Calculations on CuIn2PS2 (I-4m2) with r2SCAN meta-GGA yield a mean on site force constant (Cu) of 47 N/m, a mean on site force constant (In) of 147 N/m, a mean on site force constant (P) of 177 N/m and a mean on site force constant (S) of 132 N/m.

Calculations on LuBi2O4Br (P4/mmm) (600 K) with r2SCAN meta-GGA yield a lattice thermal conductivity of 2.9 W/(m K), an isotopically pure lattice thermal conductivity of 2.9 W/(m K), a lattice thermal conductivity in 100 nm grains of 2.5 W/(m K), a lattice thermal diffusivity of 1.3 mm²/s, an isochoric heat capacity of 2.32 MJ/(m³ K) and a heat capacity weighted anharmonic linewidth percent of frequency of 6.9.